Simulation summary

| Formula | Symmetry | Case | Method | Result |
|---|---|---|---|---|
| (1 0 0)-oriented rutile O2V surface | - | slab thickness = 4.5 Å | PBEsol | average nearest-neighbor distance ⟨dNN⟩ 1.788 Å; separation of the film's two opposite outermost atomic planes 4.139 Å; minimum distance between any two atoms 1.785 Å |
| tetragonal AgI | P4/nmm | sheet, 2 layers | PBE+D3(BJ) | average nearest-neighbor distance ⟨dNN⟩ 2.897 Å; average spacing between neighboring layers 6.409 Å |